Computed values

Calculations on the (11-20) surface of CrIr2Pd [R-3m] (4.0 Å film) with PBEsol yield a vacuum work function of 4.67 eV.
Calculations on Ga_Zn in ilmenite-type ZnSiO3 [R-3] (site fraction 1/8) with r2SCAN+D3(BJ)-ATM yield a theoretical largest Eg near the Fermi energy of 3.395 eV and a theoretical occupied-unoccupied gap of 0.246 eV.
Calculations on Cd4S3Se [C2/m] with PBEsol yield a density of electronic states g(E) within roughly 0.2 eV on either side of the Fermi level of 0.145 states/eV per atom.
Calculations on Ru_Ir (8-fold site) in intermetallic Ir2PtNiAl4 [P4mm] (site fraction 1/8) with r²SCAN yield a density of electronic states g(E) within roughly 0.4 eV on either side of the Fermi level of 0.290 states/eV per atom.
With PBEsol, we obtain for calcium tin lead oxide (Ca8SnPbO10) [P4] a mass per unit volume of 4.679 g/cm3, a ⟨dNN⟩ of 2.294 angstrom, an a of 7.638 angstrom, a cell parameter along the c axis of 4.905 angstrom, a mean bond length at the Pb site for 6-fold coordination of 2.519 angstrom and a mean bond length at the Sn site for 6-fold coordination of 2.497 angstrom.
With LDA, we obtain for intermetallic ScHf2Pt2 [P4/mbm] a density of electronic states g(E) within roughly 0.4 eV on either side of the Fermi level of 0.952 states/eV per atom.
Calculations on YRu2GeSi [I4mm] with r2SCAN-L (remark: doubtful: it includes the strain energy of another functional's geometry) yield an E_form of -0.76 eV per atom.
With LDA, we obtain for a (110) slab of intermetallic ScPd (≈9 Å thick, Sc → Y substitution at the outermost Sc sites) a density of electronic states g(E) within roughly 0.2 eV on either side of the Fermi level of 0.808 states/eV per atom.
Calculations on KAsSeO6 [P312] with SevenNet-0 (machine-learned potential) yield a minimum optical phonon frequency ω_min at the Γ point (imaginary modes negative) of 105.7 cm-1.
Calculations on Pb_Sn in CdSnPSb [I2_12_12_1] (site fraction 1/8) with r²SCAN yield a theoretical occupied-unoccupied gap of 0.000 eV.
With PBEsol+DMFT, we obtain for Ag substituting for Pt in ZrMnPt2 [I4/mmm] (1 in 16) a highest long-lived on-site d-electron moment in the paramagnetic (PM) phase of 3.639 μ_B and a largest equal-time local magnetic moment of any d shell of 3.768 μ_B.
Calculations on P substituting for S (next to 3 Cd and 1 Hg) in Cd3Hg2Zn2S7 [R3m] (14.3% P) with r²SCAN (remark: doubtful) yield a total magnetic moment per cell of 0.354 μ_B and a maximum local spin moment of 0.197 μ_B.
With HSE06, we obtain for a Sn5SSe4(1 0 0) slab [C2/m] (d_slab = 12.1 Å) an ionization potential (IP) of 5.06 eV.
With PET-MAD-S 1.6 (machine-learned potential), we obtain for calcium aluminum selenide (CaAl2Se4) [I422] a Hill shear modulus of 19.92 GPa, a Hill Young's modulus EH of 51.30 GPa, a c11 of 50.00 GPa, a c12 of 36.78 GPa, a c13 of 20.66 GPa and a c33 of 117.0 GPa.
With vdW-DF3-opt1, we obtain for an intermetallic RuIrCuAl(1 1 0) slab [P4mm] (d_slab = 10.1 Å) a vacuum work function of 5.07 eV.
Calculations on magnesium nickel fluoride (MgNi3F8) [R-3m] with HSE03 yield a theoretical band-gap energy of 5.73 eV.